Relaxed structures from a DFT study of interstitial Be at the In core of the 30° Shockley partial in InP (F-43m)

They can include metastable forms and reference structures, such as a clean host or a free molecule. Learned potentials proposed many of the starting structures, and made any amorphous part.

The defect in the dipole's cell (BeIn288P288, charge +1), relaxed in r2SCAN:
577
Lattice="22.3452 -20.4671 0.9988 21.172 20.4671 -0.9253 0 0 16.707" pbc="T T T"
P 13.003 9.796 -0.414
In 29.916 10.628 -0.355
In 27.545 7.23 -0.263
P 27.515 9.78 -0.264
In 15.429 10.639 -0.287
P 15.459 13.208 -0.263
P 17.891 6.396 -0.236
P 25.145 6.376 -0.204
In 20.309 7.233 -0.2
P 20.281 9.789 -0.216
In 22.694 10.634 -0.21
P 22.696 13.19 -0.171
In 17.889 14.041 -0.18
In 25.102 14.04 -0.204
P 17.959 16.603 -0.081
P 25.126 16.595 -0.121
In 20.385 17.473 -0.063
In 15.86 0.445 0.03
P 13.522 -0.478 0.136
In 27.982 -3.003 0.229
In 33.546 0.675 0.214
In 13.55 -3.032 0.287
P 32.971 -3.736 0.353
In 11.179 -6.566 0.478
In 32.945 -6.334 0.471
P 11.227 -4.051 0.489
P 8.743 -7.296 0.612
In 6.345 -3.005 0.734
In 35.419 -2.969 0.843
P 6.383 -0.442 0.865
In 4.048 0.471 0.984
P 42.93 -0.432 1.094
In 40.54 0.438 1.165
P 4.401 3.004 1.239
In 6.856 3.834 1.299
P 35.67 -0.415 1.354
P 6.918 6.392 1.413
In 35.939 3.885 1.497
P 35.966 6.427 1.547
P 9.97 -0.636 1.63
In 9.358 7.206 1.609
P 11.889 2.925 1.71
P 33.538 3.023 1.668
In 31.139 7.295 1.712
P 31.136 9.832 1.73
In 11.791 10.672 1.656
In 14.299 3.829 1.836
P 14.241 6.388 1.755
P 28.762 6.387 1.819
In 16.663 7.236 1.841
P 16.648 9.798 1.813
In 26.311 10.631 1.833
P 31.421 -0.392 1.932
P 19.186 2.981 1.946
P 26.426 2.971 1.949
In 28.813 3.834 1.868
P 21.525 6.381 1.894
In 23.934 7.228 1.884
P 23.904 9.783 1.874
In 19.07 10.636 1.871
P 19.089 13.196 1.912
P 26.305 13.185 1.868
In 21.504 14.049 1.927
In 21.596 3.826 1.962
P 21.561 16.608 2.021
In 23.974 17.473 1.994
P 24.174 -0.443 2.109
In 12.241 0.414 2.137
In 19.359 0.432 2.128
In 26.561 0.422 2.084
In 21.929 -16.613 2.241
P 16.957 -0.422 2.178
P 19.509 -17.473 2.287
P 22.001 -14.057 2.327
In 24.421 -13.206 2.333
In 21.993 -6.391 2.332
P 21.927 -3.836 2.256
P 29.249 -3.817 2.346
In 17.106 -2.974 2.292
In 24.337 -2.995 2.264
In 17.204 -13.191 2.389
P 17.199 -10.64 2.418
P 24.445 -10.645 2.364
In 19.609 -9.791 2.368
In 26.868 -9.801 2.409
P 19.581 -7.236 2.35
P 26.864 -7.237 2.377
In 14.756 -6.398 2.441
P 14.712 -3.843 2.402
In 31.668 -2.943 2.385
In 29.287 -6.389 2.45
In 9.962 -3.101 2.472
P 31.724 -10.682 2.553
In 12.379 -9.812 2.562
P 12.36 -7.266 2.603
P 34.16 -7.211 2.591
In 7.536 -6.442 2.708
In 36.596 -6.405 2.822
P 7.559 -3.89 2.77
In 7.816 0.432 2.796
P 36.653 -3.833 2.924
In 39.104 -3.013 3.015
P 2.96 -0.434 3.094
In 33.579 0.655 3.057
P 39.355 -0.457 3.25
In 0.573 0.441 3.154
P 8.13 2.931 3.371
In 37.013 0.449 3.457
P 37.093 3.009 3.58
In 10.589 3.727 3.739
P 10.581 6.313 3.72
In 34.788 7.271 3.658
In 32.356 3.952 3.823
P 32.367 6.475 3.781
In 12.997 7.216 3.825
P 13.003 9.793 3.763
In 29.927 10.655 3.832
P 17.884 6.382 3.94
In 27.552 7.24 3.912
P 27.526 9.792 3.911
In 15.427 10.642 3.895
P 15.451 13.211 3.926
P 15.524 2.974 3.961
P 30.021 2.972 3.957
In 17.948 3.824 4.016
In 25.218 3.829 4.034
P 25.152 6.382 3.972
In 20.302 7.228 3.975
P 20.283 9.787 3.96
In 22.696 10.639 3.964
P 22.713 13.198 4.004
In 17.88 14.042 4.003
In 25.123 14.057 3.97
In 30.154 0.415 4.095
P 22.821 2.973 4.058
P 17.941 16.603 4.109
P 25.187 16.618 4.053
In 20.366 17.465 4.122
P 27.779 -0.454 4.183
P 20.597 -0.431 4.207
In 15.66 0.429 4.226
In 22.991 0.424 4.198
P 23.121 -17.469 4.327
In 25.547 -16.609 4.332
In 20.723 -2.983 4.341
In 18.336 -16.605 4.397
P 25.625 -14.052 4.426
In 20.804 -13.197 4.423
In 23.23 -9.794 4.449
P 23.21 -7.236 4.427
In 18.381 -6.389 4.443
P 18.322 -3.835 4.374
P 25.569 -3.841 4.369
In 27.985 -3.004 4.412
P 13.221 -0.433 4.361
P 18.391 -14.05 4.469
In 28.052 -13.207 4.493
P 20.814 -10.64 4.455
P 28.089 -10.642 4.509
In 16.006 -9.794 4.519
P 15.978 -7.245 4.512
In 25.629 -6.4 4.454
P 32.986 -3.718 4.541
In 13.477 -2.982 4.468
P 13.605 -10.659 4.615
In 30.517 -9.797 4.621
P 30.532 -7.217 4.559
In 11.114 -6.355 4.664
In 32.951 -6.319 4.652
P 11.059 -3.766 4.682
P 8.736 -7.261 4.792
In 6.433 -2.998 4.899
In 35.449 -2.995 5.034
P 6.728 -0.438 4.991
In 4.283 0.432 5.131
P 42.876 -0.441 5.291
In 40.497 0.437 5.383
P 4.438 2.986 5.404
In 6.88 3.819 5.455
P 35.868 -0.483 5.571
P 6.93 6.384 5.576
In 35.986 3.929 5.709
P 35.985 6.465 5.745
In 33.63 0.656 5.822
In 9.362 7.209 5.778
In 11.792 10.676 5.831
P 11.839 2.889 5.917
P 33.574 3.173 5.927
P 14.228 6.364 5.935
In 31.152 7.267 5.9
P 31.138 9.812 5.904
In 14.27 3.798 6.024
In 28.813 3.84 6.047
P 28.762 6.391 5.994
In 16.653 7.222 6.016
P 16.646 9.785 5.988
P 23.899 9.783 6.048
In 19.068 10.63 6.047
In 26.305 10.63 6.004
P 26.298 13.181 6.049
P 19.186 2.98 6.116
P 26.429 2.971 6.127
In 21.593 3.828 6.13
P 21.522 6.382 6.067
In 23.929 7.23 6.055
P 19.093 13.191 6.085
In 21.509 14.046 6.099
P 31.397 -0.416 6.249
P 21.571 16.606 6.189
In 23.983 17.482 6.152
P 16.966 -0.433 6.273
P 24.206 -0.433 6.302
In 19.358 0.431 6.258
In 26.608 0.423 6.286
In 21.929 -16.608 6.424
P 21.937 -3.828 6.442
In 17.101 -2.984 6.447
In 24.349 -2.986 6.448
P 19.513 -17.474 6.474
P 21.999 -14.051 6.507
In 24.417 -13.195 6.513
P 24.444 -10.637 6.541
P 19.588 -7.226 6.536
In 22.001 -6.384 6.514
P 14.71 -3.855 6.527
P 29.249 -3.82 6.526
In 17.221 -13.17 6.574
P 17.209 -10.622 6.606
In 19.619 -9.78 6.55
In 26.868 -9.797 6.589
P 26.863 -7.234 6.554
In 14.759 -6.408 6.598
In 29.285 -6.387 6.629
In 31.674 -2.961 6.587
In 12.101 0.405 6.557
P 31.726 -10.679 6.728
In 12.376 -9.821 6.694
P 12.36 -7.276 6.69
P 34.159 -7.21 6.77
In 7.527 -6.447 6.898
In 9.927 -3.097 6.91
In 36.591 -6.396 7.018
P 7.528 -3.902 6.99
P 36.64 -3.828 7.144
In 39.09 -3.002 7.208
P 2.994 -0.423 7.187
In 7.678 0.449 7.223
In 0.599 0.441 7.282
P 39.326 -0.449 7.483
P 8.086 2.968 7.572
P 9.929 -0.626 7.736
In 36.963 0.456 7.69
P 37.125 3.011 7.772
In 34.765 7.307 7.842
In 10.559 3.746 7.934
P 10.572 6.327 7.898
P 13.004 9.794 7.937
P 32.364 6.459 7.986
In 12.994 7.218 8.001
In 29.91 10.64 7.997
P 15.554 2.979 8.134
P 30.011 3.008 8.144
In 32.372 3.921 8.053
P 17.891 6.394 8.117
P 25.138 6.382 8.143
In 27.536 7.238 8.082
P 20.283 9.786 8.137
P 27.511 9.787 8.084
In 15.431 10.635 8.071
In 22.695 10.633 8.142
P 15.465 13.201 8.098
In 25.105 14.039 8.147
P 22.802 2.972 8.229
In 17.964 3.841 8.188
In 25.198 3.83 8.2
In 20.309 7.231 8.152
P 22.699 13.188 8.183
In 17.891 14.044 8.177
P 25.13 16.593 8.233
P 17.962 16.604 8.28
In 20.389 17.469 8.295
P 20.539 -0.428 8.379
P 27.852 -0.421 8.386
In 15.858 0.446 8.38
In 22.94 0.42 8.354
In 30.247 0.47 8.363
P 23.135 -17.47 8.498
In 25.562 -16.61 8.494
P 25.59 -3.826 8.548
In 20.703 -2.979 8.514
P 13.521 -0.477 8.487
In 18.354 -16.601 8.585
P 25.63 -14.052 8.593
P 18.4 -14.047 8.65
In 20.81 -13.192 8.606
P 20.823 -10.636 8.634
In 23.238 -9.787 8.63
P 23.223 -7.23 8.606
In 18.366 -6.382 8.621
In 25.641 -6.386 8.633
P 18.297 -3.827 8.551
In 13.549 -3.031 8.64
In 28.007 -2.974 8.594
In 28.06 -13.219 8.661
P 28.09 -10.651 8.684
In 15.99 -9.782 8.699
P 15.958 -7.23 8.693
P 30.526 -7.223 8.737
P 32.966 -3.749 8.722
P 13.577 -10.614 8.795
In 30.515 -9.802 8.799
In 11.178 -6.564 8.83
In 32.943 -6.333 8.834
P 11.227 -4.05 8.841
P 8.741 -7.287 8.963
In 6.348 -3.005 9.086
In 35.373 -2.871 9.188
P 6.39 -0.442 9.221
In 4.058 0.472 9.343
P 42.949 -0.438 9.463
In 40.562 0.431 9.548
P 35.39 -0.299 9.589
P 4.404 3.006 9.594
In 6.859 3.835 9.653
P 6.92 6.393 9.767
In 35.9 3.878 9.853
P 35.955 6.423 9.902
P 9.973 -0.636 9.982
Be 33.539 0.729 9.994
P 33.569 2.864 10.035
In 9.359 7.206 9.963
In 11.795 10.668 10.008
P 11.89 2.925 10.064
P 14.242 6.387 10.108
In 31.132 7.314 10.056
P 31.13 9.849 10.08
In 14.3 3.829 10.19
In 28.775 3.868 10.208
P 21.522 6.381 10.247
P 28.749 6.416 10.167
In 16.665 7.233 10.196
In 23.93 7.23 10.236
P 16.651 9.794 10.169
P 23.903 9.785 10.227
In 19.073 10.633 10.225
In 26.309 10.634 10.184
P 26.306 13.187 10.222
P 19.181 2.981 10.298
P 26.4 2.978 10.292
In 21.591 3.827 10.311
P 19.094 13.192 10.264
In 21.509 14.045 10.282
In 23.98 17.47 10.348
P 24.155 -0.443 10.447
P 31.679 -0.279 10.397
In 26.536 0.425 10.406
P 21.568 16.603 10.376
P 16.951 -0.422 10.53
In 12.243 0.414 10.491
In 19.351 0.432 10.477
In 21.948 -16.607 10.602
P 21.927 -3.835 10.608
In 17.104 -2.974 10.645
In 24.338 -2.992 10.614
P 19.539 -17.477 10.654
P 22.011 -14.05 10.684
In 17.194 -13.196 10.744
In 24.429 -13.197 10.689
P 24.454 -10.635 10.718
In 19.607 -9.791 10.722
P 19.582 -7.236 10.704
P 26.881 -7.218 10.731
In 21.993 -6.39 10.685
P 29.294 -3.774 10.703
In 31.713 -2.848 10.743
P 17.197 -10.643 10.772
In 26.877 -9.785 10.763
In 14.755 -6.397 10.795
In 29.305 -6.353 10.804
P 14.71 -3.843 10.755
In 9.963 -3.099 10.825
P 31.726 -10.682 10.906
In 12.376 -9.807 10.916
P 34.163 -7.219 10.942
P 12.359 -7.261 10.957
In 7.535 -6.437 11.062
P 7.56 -3.886 11.124
In 36.588 -6.376 11.16
P 36.634 -3.801 11.243
In 7.822 0.431 11.152
In 39.085 -2.989 11.357
P 2.971 -0.437 11.451
In 0.588 0.44 11.513
P 39.235 -0.426 11.567
In 36.836 0.464 11.619
P 8.132 2.931 11.725
P 37.096 3.005 11.911
In 32.34 3.917 12.018
In 34.766 7.267 12.003
In 10.591 3.727 12.093
P 10.583 6.313 12.074
P 32.353 6.454 12.103
P 13.005 9.792 12.117
In 12.999 7.215 12.179
In 15.426 10.65 12.242
In 29.923 10.666 12.182
In 30.116 0.467 12.292
P 15.525 2.975 12.316
P 29.983 3.014 12.282
P 17.885 6.381 12.296
P 25.145 6.387 12.325
In 20.304 7.227 12.331
In 27.542 7.252 12.263
P 20.285 9.785 12.315
P 27.522 9.802 12.266
In 22.699 10.637 12.321
P 15.448 13.222 12.261
In 17.879 14.046 12.346
In 25.125 14.055 12.326
P 22.81 2.974 12.409
In 17.95 3.823 12.372
In 25.204 3.834 12.38
P 22.715 13.196 12.36
P 17.939 16.608 12.439
P 25.19 16.616 12.41
P 27.754 -0.437 12.489
In 22.972 0.424 12.536
In 20.364 17.468 12.467
P 20.582 -0.434 12.555
In 15.661 0.43 12.582
P 23.13 -17.47 12.688
In 18.331 -16.607 12.74
In 25.553 -16.608 12.69
P 18.318 -3.838 12.726
P 25.572 -3.836 12.718
In 20.719 -2.986 12.692
In 27.987 -2.982 12.747
P 13.222 -0.431 12.716
P 18.388 -14.052 12.82
P 25.627 -14.051 12.781
In 20.8 -13.196 12.775
In 28.053 -13.207 12.846
P 20.814 -10.64 12.808
In 23.23 -9.793 12.801
P 23.212 -7.235 12.779
In 18.378 -6.391 12.795
In 25.631 -6.395 12.804
In 13.477 -2.981 12.822
P 28.088 -10.643 12.862
In 16 -9.797 12.871
P 15.975 -7.248 12.865
P 30.529 -7.22 12.911
P 32.983 -3.745 12.882
P 13.6 -10.661 12.967
In 30.515 -9.798 12.972
In 11.115 -6.352 13.019
In 32.948 -6.334 13
P 11.059 -3.763 13.037
P 8.734 -7.253 13.146
In 6.435 -2.999 13.255
In 35.422 -2.976 13.349
P 6.732 -0.439 13.347
In 4.288 0.43 13.488
P 42.843 -0.435 13.623
P 35.688 -0.426 13.74
In 40.451 0.437 13.674
P 4.441 2.985 13.762
In 6.882 3.819 13.81
P 6.93 6.383 13.93
In 35.944 3.905 14.011
P 33.51 3.179 14.132
P 35.969 6.446 14.085
In 9.363 7.208 14.131
In 33.46 0.661 14.153
In 31.148 7.27 14.213
P 31.137 9.815 14.248
In 11.793 10.672 14.185
P 11.84 2.889 14.272
P 14.229 6.365 14.291
P 28.756 6.403 14.344
P 16.644 9.791 14.338
P 31.227 -0.477 14.403
In 14.272 3.798 14.38
In 28.792 3.855 14.379
P 21.524 6.38 14.425
In 16.653 7.225 14.37
In 23.931 7.228 14.415
P 23.901 9.781 14.406
In 19.068 10.633 14.398
In 26.306 10.628 14.364
P 19.089 13.195 14.432
P 26.299 13.18 14.407
P 19.188 2.979 14.473
P 26.413 2.974 14.473
In 21.596 3.827 14.489
In 21.506 14.049 14.451
P 21.567 16.61 14.537
In 23.98 17.482 14.504
P 16.968 -0.433 14.629
P 24.173 -0.44 14.639
In 19.361 0.43 14.617
In 26.563 0.424 14.585
P 19.501 -17.479 14.82
In 21.919 -16.612 14.777
P 21.929 -3.834 14.793
In 17.101 -2.984 14.801
In 24.34 -2.992 14.792
P 21.993 -14.056 14.858
In 17.205 -13.181 14.919
In 24.411 -13.199 14.866
P 24.439 -10.642 14.894
In 19.612 -9.787 14.902
In 26.863 -9.804 14.942
P 19.583 -7.232 14.888
P 26.854 -7.243 14.906
In 21.996 -6.39 14.865
P 14.71 -3.855 14.881
P 29.227 -3.836 14.871
In 31.647 -2.984 14.899
In 12.102 0.405 14.912
P 17.202 -10.631 14.957
In 12.375 -9.821 15.045
P 12.36 -7.276 15.044
In 14.759 -6.408 14.951
In 29.275 -6.401 14.98
P 31.726 -10.68 15.079
P 34.161 -7.214 15.119
In 7.528 -6.449 15.256
P 7.529 -3.904 15.348
In 9.927 -3.097 15.266
In 36.592 -6.393 15.352
P 36.643 -3.819 15.453
In 39.097 -3.015 15.544
P 2.978 -0.421 15.534
In 0.578 0.44 15.618
In 7.678 0.449 15.579
P 39.31 -0.458 15.786
In 36.94 0.415 15.889
P 8.087 2.968 15.927
P 9.929 -0.626 16.092
P 37.072 2.978 16.09
In 34.776 7.304 16.185
In 10.559 3.747 16.288
In 32.337 3.972 16.28
P 10.572 6.328 16.252
P 32.359 6.494 16.315
In 12.993 7.22 16.356
In 30.095 0.443 16.522
P 15.555 2.979 16.49
P 30.004 2.997 16.466
In 17.966 3.842 16.544
P 22.811 2.969 16.589
In 25.209 3.823 16.563
P 27.745 -0.454 16.704
P 20.548 -0.427 16.737
In 22.953 0.417 16.717
P 23.127 -17.473 16.849
In 25.555 -16.613 16.847
In 18.314 -16.618 16.919
P 25.627 -14.056 16.946
P 18.298 -3.827 16.905
P 25.567 -3.844 16.899
In 20.704 -2.98 16.868
P 18.383 -14.062 16.996
In 20.797 -13.204 16.955
In 28.058 -13.222 17.013
P 28.088 -10.654 17.036
P 20.813 -10.647 16.986
In 23.228 -9.799 16.982
P 15.958 -7.231 17.046
P 23.21 -7.241 16.959
In 18.367 -6.382 16.973
In 25.628 -6.402 16.984
P 13.579 -10.617 17.146
In 15.991 -9.783 17.05
In 30.515 -9.806 17.15
P 30.526 -7.226 17.088
